First-principles data

compound  symmetry  case  functional  vertical distance between the film's topmost and bottommost nuclei [Å]
rock-salt AgCl(001) surface  No. 225  11.2 Å slab  GGA-PBE  8.552